| crystal | system | functional | remark | quadrupole coupling eQVzz/h of ⁴⁵Sc [MHz] |
|---|---|---|---|---|
| hexagonal gallium nitride | As-Sc pair (As(N)–Sc(Ga)), charge +2, spin 1, about Cs symmetry, nucleus: Sc with 4 N at 2.04 to 2.26 Å, 1 As at 2.52 Å and 3 Ga at 2.73 Å, part of the defect, 2.52 Å from the atom with the most spin | r2SCAN on HSE06 geometries | not checked against measurements | -16.2 |